Computed values

HSE06 + SOC predicts that In2O3 (Pnma) has an intrinsic electron or hole concentration at 900 K of 3e+15 per cm³.
HSE06 + SOC predicts that ordered W$_{0.5}$Mo$_{0.5}$S$_2$ (P-6m2, hexagonal) has an intrinsic electron or hole concentration at 600 K of 1.9e+14 per cm³.
r2SCAN + SOC predicts that HfZnBa$_2$S$_5$ (Cmc2$_1$, orthorhombic) (remark: The undoped crystal's own electrons and holes change the coefficient by 10 μV/K or more up to 10¹⁸ per cm³ at 900 K, and the second set's often at heavier doping and lower temperature too. Those values hang on the gap, and on giving electrons and holes the same relaxation time. r2SCAN usually makes a gap too narrow. HSE06 gives these bands a gap of 1.90 eV) has an intrinsic electron or hole concentration at 600 K of 2.3e+14 per cm³.
r2SCAN + SOC gives Ti$_2$Sr$_3$O$_5$F$_4$ (I4/mmm, tetragonal) an intrinsic electron or hole concentration at 900 K of 8.8e+14 per cm³.
r2SCAN + SOC gives SnCuLa$_3$S$_7$ (P6$_3$, hexagonal) an intrinsic electron or hole concentration at 900 K of 1.1e+15 per cm³.
HSE06 + SOC predicts that HgTlAsS$_3$ (Cmce, orthorhombic) has an intrinsic electron or hole concentration at 900 K of 4e+14 per cm³.
HSE06 + SOC gives CuCoZrS4 (Imma) an intrinsic electron or hole concentration at 600 K of 1.3e+16 per cm³ and an intrinsic electron or hole concentration at 900 K of 5.6e+17 per cm³.
HSE gives ErIr3B2 (P6/mmm, #191) an intrinsic electron or hole concentration at room temperature of 2.1e+21 per cm³, an intrinsic electron or hole concentration at 600 K of 2.1e+21 per cm³ and an intrinsic electron or hole concentration at 900 K of 2.3e+21 per cm³.